- α-cristobalite SiO₂(101) slab with single (Q3) silanols at a coverage of 4.9 nm⁻², Cl atom (in CH3Cl2HfO; bonded to Hf; Cl-Hf 2.34 Å) of the adsorbed product of the step O-HfCl3* + MeOH → O-HfCl2(OMe)* + HCl (earlier: HfCl4 binds at O-H and loses Cl as HCl), adsorbed at a surface density of 0.61 × 10¹⁴ per cm²: r²SCAN on r²SCAN+rVV10 geometries (remark: the product may have lower forms) Bader atomic charge q(Cl) in the electronic ground state -0.63 e, net Bader charge of the core-ionized chlorine atom, core-hole charge included 0.10 e, increase in the adsorbate's Bader electron population with the core hole (an overestimate of the charge transfer) 0.14
- Si(100)-(2×1), with one OH and one H on each dimer, and every OH on the same side of the row, Cl atom (in Cl2Hf; bonded to Hf; one of 2 alike) of the adsorbed product of the step O-H* + O-HfCl3* → (O)2HfCl2* + HCl (earlier: HfCl4 binds at O-H and loses Cl as HCl), coverage 0.85 per nm²: r²SCAN on r²SCAN+rVV10 geometries (remark: the product may have lower forms) Bader atomic charge q(Cl) in the electronic ground state -0.62 e, net Bader charge of the core-ionized chlorine atom, core-hole charge included 0.11 e, increase in the adsorbate's Bader electron population with the core hole (an overestimate of the charge transfer) 0.24